DFT results

We ran r2SCAN+D3(BJ) on trigonal ordered Ti0.25Zr0.75SSe [P3m1, No. 156] (lattice parameters set to TiW3S4Se4 values) and found that its calculated bandgap is 0.00 eV.
When In2ZnSiO4 [C2/m] (+3% biaxial strain in the (001) plane) is calculated with PBEsol, the V/N is 12.6 Å^3/atom.